Computed values

1. Ga2GeBi in I-42d, (110) surface, 8.5 Å film: HISS DOS near EF (about ±0.2 eV) 0.086 states/eV per atom
2. KIO2F2 in Pca21, Ir substituting for I, 1 in 4: ωB97X (remark: doubtful: the moment doesn't fit the electron count, so bands are partly filled on this k-mesh) calculated largest Eg near the Fermi energy 0.851 eV, calculated electronic gap between occupied and empty levels 0.000 eV, net μ_spin per cell 1.5 μ_B, highest spin moment of any atom 0.863 μ_B
3. Sr2PbO4-type Cd2O4Sn, substitutional P impurity at the O site (P_O) (5-fold site), 1 in 16: DFT (PBEsol) (remark: doubtful) net μ_spin per cell 0.500 μ_B, highest spin moment of any atom 0.150 μ_B
4. orthorhombic Ir2Ti in Cmmm, (010) facet, 11.8 Å film: r2SCAN meta-GGA WF 5.0 eV
5. monoclinic As2Ba4NPZn2 in Pm: DFT (PBEsol) aggregate compressional wave velocity VP 3.535 km s⁻¹, transverse sound velocity vt of the polycrystalline aggregate 1.906 km s⁻¹, Debye temperature ΘD from the average sound velocity 209.2 K
6. tetragonal GaPt5Zn4 in P4/mmm, (101) facet, 8.4 Å film: DFT (PBEsol) surface energy per unit area 1.8 J/m^2
7. tetragonal La2MgO6Si in I4/m, (100) facet, 8.0 Å film: optPBE-vdW electron affinity χ 2.6 eV
8. Sn4BiTe5 in I4/m, I substituting for Te (next to 1 Bi and 5 Sn), 1 in 15: BEEF-vdW (remark: doubtful: it includes the strain energy of another functional's geometry) ΔE_sub 0.1 eV
9. CuIn4Ni, (101) thin film, about 7 Å thick ({111} on the underlying cubic axes): DFT (PBEsol) WF 4.2 eV
10. monoclinic Hf2S10SnZr2 in C2/m, free-standing 2D crystal, 1 layer: TM calculated direct band gap 1.517 eV
11. chalcopyrite AgAlTe2, substitutional Ga impurity at the Ag site (Ga_Ag), 1 in 8: r2SCAN meta-GGA ΔE_sub 1.2 eV
12. cubic Co7Ta in Fm-3m, neutral Co-on-Ta antisite (Co_Ta), 32-atom cell: r2SCAN meta-GGA average outward displacement of the defect's nearest neighbors -0.065 angstrom, largest displacement of a host atom 0.065 angstrom
13. tetragonal AlNb5W4 in P4/mmm: PET-MAD-S 1.6 (machine-learned potential) C44 57.46 GPa, VRH Poisson's ratio 0.336, aggregate compressional wave velocity VP 4.524 km s⁻¹, transverse sound velocity vt of the polycrystalline aggregate 2.247 km s⁻¹, Debye temperature ΘD from the average sound velocity 292.1 K
14. rhombohedral Ni3Pd2 in R-3m, (10-11) facet, 9.0 Å film: r2SCAN meta-GGA net magnetic moment μ 0.6 μB/atom
15. In8AlGaAs10 in Cm: DFT (PBEsol) energy relative to the composition-weighted average of In4AlAs5 and In4GaAs5 in their Imm2 forms 0.221 meV atom⁻¹
16. ScAlO3 perovskite in Pnma, (100) surface, 5.2 Å film: HSE06 hybrid DFT calculated band gap 4.6 eV
17. TaSi in P213: r2SCAN meta-GGA E_f -0.5 eV atom⁻¹
18. LiBaBi in P4/nmm, (100) surface, 10.0 Å film: r2SCAN meta-GGA ionization energy 3.1 eV
19. monoclinic Br3ClOs in Cc, substitutional Nb impurity at the Os site (Nb_Os), 1 in 6: TASK net μ_spin per cell 9 μ_B, highest spin moment of any atom 1.488 μ_B
20. monoclinic ordered Ga0.2Al0.8P0.4Sb0.5As0.1 in C2: B3LYP (remark: doubtful: it includes the strain energy of another functional's geometry) energy relative to the composition-weighted average of GaAl4P2As3 and GaAl4P2Sb3 in their Imm2 forms 12.27 meV atom⁻¹
21. rhombohedral Ni2PdSc4Zn in R-3m, (10-10) facet, 5.2 Å film: r2SCAN meta-GGA surface energy per unit area 1.5 J/m^2
22. rhombohedral Ni3O6Pt in R3, neutral O vacancy (V_O) (site 2 of 2), 40-atom cell: DFT (PBEsol) net μ_spin per cell 0.000 μ_B, highest spin moment of any atom 1.203 μ_B
23. tetragonal Co5Ga2Mn in I4/mmm: r2SCAN meta-GGA C13 148.2 GPa, C33 268.3 GPa, C44 128.4 GPa, highest spin moment of any atom 3.335 μ_B, VRH Poisson's ratio 0.283, aggregate compressional wave velocity VP 6.021 km s⁻¹
24. rhombohedral ordered ScTe0.5Se0.5 in R-3m, (10-10) facet, 11.4 Å film: HSE06 hybrid DFT calculated band gap 0.0 eV